Cu₂O₅Sr₂ [Pbam], absolute temperature 300 K by DFT-r2SCAN -> frequency at 50% cumulative lattice thermal conductivity 71 cm⁻¹, frequency at 90% cumulative lattice thermal conductivity 188 cm⁻¹
Cr₄Se₈Sr [R3̄m], absolute temperature 300 K by r²SCAN+rVV10 -> frequency at 50% cumulative lattice thermal conductivity 41 cm⁻¹, frequency at 90% cumulative lattice thermal conductivity 91 cm⁻¹